* pyrite-type MgO₂, -3% (001) biaxial strain: DFT-PBEsol mean atomic volume 9.1 A^3/atom
* Au-Pd-In compound Au₂PdIn [I-4m2]: SevenNet-0 (machine-learned potential) mean atomic volume 18.0 A^3/atom